DFT results

ZrSe₂Cl₂ (#12), ultrathin sheet, 1 layer by HSE12 => calculated smallest direct gap 2.740 eV
Ga3AlN3P (P3m1) by DFT (LDA) => density of states within about 0.4 eV of the Fermi level 0.063 states/eV per atom
NiCu₂Sn₄(010) surface (#12), 4.1 Å film by DFT-HSE06 (remark: doubtful: it includes the strain energy of another functional's geometry) => surface energy 0.83 J/m²
Mn3Sn (P63/mmc), As substituting for Sn, 1 in 6 by AM05 => density of states within about 0.4 eV of the Fermi level 1.233 states/eV per atom, spin polarisation near the Fermi level 31.15 %, net spin moment of the cell 29.72 μB, largest spin moment on one atom 1.724 μB
Y₃PS₂ (#164) by DFT (LDA) => density of states within about 0.4 eV of the Fermi level 0.371 states/eV per atom
Nb₂MoRu (#123), point defect V_Mo⁰, 32-atom cell by DFT-PBEsol => density of states within about 0.4 eV of the Fermi level 0.596 states/eV per atom
BaInP (#62), point defect Se_P, 1 in 8 by DFT (LDA) => density of states within about 0.4 eV of the Fermi level 0.282 states/eV per atom
MgAg₂GaF₇ (#74), point defect O_F (next to 1 Ga), 1 in 28 by DFT (LDA) (remark: doubtful: it includes the strain energy of another functional's geometry) => substitution energy 1.98 eV
NaGeP(112̄0) surface (#186), 7.2 Å film by DFT-HSE06 => surface energy 0.74 J/m²
TaMo(100) surface (#129), 6.4 Å film by r²SCAN+SOC => work function 3.92 eV
Ti3Ir2NiGa3 (P-62m), (10-10) surface, 6.1 Å film by vdW-DF-cx => work function 4.11 eV
MgAl₂TiO₆ (#146), point defect P_O (site 1 of 2), 1 in 24 by r²SCAN+D3(BJ) => substitution energy 9.13 eV